Crystal; Method; Remark; per-atom formation energy [eV/atom]
amorphous S84Ga8Ge8; r2SCAN+D3; a learned potential made the glass; -0.120
amorphous Si78Al22 oxynitride with 37% N; r²SCAN; a learned potential made the glass; -2.163